At the DFT-LDA level, tetragonal ordered MgSe0.5Te0.5 [P4/mmm, tetragonal] shows a calculated bandgap of 0.7 eV.

According to DFT (PBEsol), tetragonal TaNO [I41md, tetragonal] ((001) in-plane biaxial strain of -4.5%) has a wavenumber of the lowest-lying optical phonon at the Brillouin zone centre (negative if imaginary) of 74.32 cm^-1.